r2SCAN+rVV10 predicts that TeSe2 [P21] has a smallest selenium–selenium separation d_min of 2.40 Å and a nearest-neighbour bond length d(Te–Se) of 2.61 Å.
DFT (r2SCAN) gives VRuIrGa [F-43m] a nearest-neighbour bond length d(Ru–Ga) of 2.60 Å, a nearest-neighbour bond length d(V–Ir) of 2.60 Å and a nearest-neighbour bond length d(V–Ru) of 2.60 Å.